Compound; Space group; System; Method; Remark; Result
GeO4Si; Cmmm; Cl_O center (next to 2 Ge and 1 Si), 1/16 substitution; DFT (PBEsol); -; "calculated largest gap near E_F 1.527 eV; calculated energy separation between the highest filled and lowest empty states 0.000 eV"
wurtzite tin monocarbide; -; (11-20) face, 7.1 Å film with H-terminated surfaces; DFT (PBEsol); -; valence band maximum below the vacuum level 4.76 eV
HfS3TeZr; Cm; 2D sheet, 2 layers thick; PBE+D3(BJ); -; calculated E_g 0.00 eV
Al2AsP; Pmn21; -; DFT (PBEsol); -; bulk modulus B_0 79 GPa
GeSi2N4; P21/m; (010) surface, 4.5 Å film; HSE06@PBE; -; valence band maximum below the vacuum level 6.77 eV
GeSi3Ti3Zr; Pm; V_Ti^{0} center (site 1 of 3), pure-element reservoirs, 32-atom supercell; DFT (PBE); doubtful: it includes the strain energy of another functional's geometry; energy of formation 3.04 eV
GeHfO8SiZr; Pmmm; -; B3LYP; doubtful: it includes the strain energy of another functional's geometry; ΔH_mix relative to ZrGe2SiO8 (Pmmm) and ZrHf2SiO8 (Pmmm) 29.70 meV atom⁻¹
Al2PSb; P3m1; (11-20) face, 10.2 Å thick film; DFT (r2SCAN); -; CBM depth below vacuum 3.88 eV